Calculated properties

- ordered Mg0.5Zn0.5Se in Cm: PBE+D4 formation energy -0.92 eV atom⁻¹
- Ag1 Al1 Cd2 O4 in P2/m: GGA-PBEsol mean distance between the aluminum site and the 2 closest atoms 1.910 Å
- Cu7 Zn1 in P2/m, under biaxial strain of +1.6% in the (001) plane, other dimensions fixed: PBE+D3(BJ) (remark: doubtful: it includes the strain energy of another functional's geometry) E_strain 21.73 meV per atom
- ordered Ge0.5Si2.5N4 in I-4, under uniaxial strain of -3% in the [110] direction: PET-MAD-S 1.6 (machine-learned potential) volume per atom 9.7 Å³ per atom
- Co1 Ge1 Ni1 Si1 in P2_1/m, -4.5% equibiaxial strain in (001): LDA (remark: doubtful: the average over energy may be far from the value at the Fermi level itself, and can even change the other way) near-Fermi-level density of states (DOS, window half-width ≈ 0.2 eV) 0.393 states/eV per atom
- V2CN in P-3m1, no spin: GGA-PBEsol unit cell dimension a 2.774 Å, lattice constant c 10.49 Å, density 6.076 g/cm³, average nearest-neighbour interatomic distance 2.067 Å
- Sn4S5Se3 in R3m, -1.5% uniaxial strain along [1-100]: r²SCAN hole conductivity effective mass (directional harmonic mean) 0.671 m_0, E_strain 1.360 meV per atom, uniaxial stress (+ tensile, − compressive) -1.120 GPa
- Al2O3 in R3m, +1.5% biaxial strain in the (0001) plane: LDA E_strain 6.857 meV per atom, mean in-plane stress σ∥ (positive = tensile) 8.188 GPa